According to ωB97M-V/SMD//B3LYP-D4 with 12 explicit outer waters, aqueous [Ba(H3SiO4)(H2O)8]⁺ (capped square antiprismatic, singlet, ligand bound by 1 OH, protonated at O ×2 and coordinated O; ligand, in any protonation state: silicate) has a total charge on the outer waters from IAO population analysis of 0.37 e.

At the ωB97M-V/SMD//B3LYP-D4 with 12 explicit outer waters level, the [Pt(C2H6NO)(H2O)2]⁺ cation in water (square planar, singlet, ligand bound by 1 alcohol O and 1 amine N; ligand, in any protonation state: ethanolamine) shows a total charge on the outer waters from IAO population analysis of 0.20 e.

According to ωB97M-V/SMD//B3LYP-D4 with 12 explicit outer waters, the aqueous [WOF(OH)3]⁻ ion (trigonal bipyramid, multiplicity 2) has a total charge on the outer waters from IAO population analysis of -0.28 e.

According to ωB97M-V/SMD//B3LYP-D4 with 12 explicit outer waters, [WO2(C2H2O3)(OH)2]²⁻ in aqueous solution (octahedral, singlet, ligand bound by 1 alcohol O and 1 carboxyl O; ligand, in any protonation state: glycolate) has a total charge on the outer waters from IAO population analysis of -0.46 e.

According to ωB97M-V/SMD//B3LYP-D4 with 12 explicit outer waters, [Rh(C2H3N3)(H2O)5]3+ (solvent: water) (octahedral, singlet, ligand bound by 1 ring N, protonated at ring N; ligand, in any protonation state: 1,2,4-triazole) has a total charge on the outer waters from IAO population analysis of 0.94 e.

According to ωB97M-V/SMD//B3LYP-D4 with 12 explicit outer waters, [Pt(NO3)(OH)(H2O)2] in water (square planar, singlet, ligand bound by 1 O; ligand, in any protonation state: nitrate) has a total charge on the outer waters from IAO population analysis of 0.13 e.

According to ωB97M-V/SMD//B3LYP-D4 with 12 explicit outer waters, the [Sn(NH3)(OH)(H2O)2]⁺ cation in water (four-coordinate seesaw, total spin 0) has a total charge on the outer waters from IAO population analysis of 0.08 e.

At the ωB97M-V/SMD//B3LYP-D4 with 12 explicit outer waters level, [Rh(C6H5N3)(OH)(H2O)4]2+ in water (octahedral, singlet, ligand bound by 1 ring N, protonated at ring N; ligand, in any protonation state: benzotriazole) shows a total charge on the outer waters from IAO population analysis of 0.49 e.

At the ωB97M-V/SMD//B3LYP-D4 with 12 explicit outer waters level, the aqueous [Ni(C2H3O2)3(H2O)3]⁻ ion (octahedral, triplet, ligand bound by 3 carboxyl O; ligand, in any protonation state: acetate) shows a total charge on the outer waters from IAO population analysis of -0.26 e.

At the ωB97M-V/SMD//B3LYP-D4 with 12 explicit outer waters level, the [Cr(C2H4NO2)(OH)(H2O)3]⁺ cation in water (octahedral, quartet, ligand bound by 1 amine N and 1 carboxyl O; ligand, in any protonation state: glycinate) shows a total charge on the outer waters from IAO population analysis of 0.33 e.

At the ωB97M-V/SMD//B3LYP-D4 with 12 explicit outer waters level, [Fe(C6H9N3O2)(OH)(H2O)3]2+ in water (octahedral, sextet, ligand bound by 1 carboxyl O and 1 ring N, protonated at amine N and ring N; ligand, in any protonation state: L-histidinate) shows a total charge on the outer waters from IAO population analysis of 0.35 e.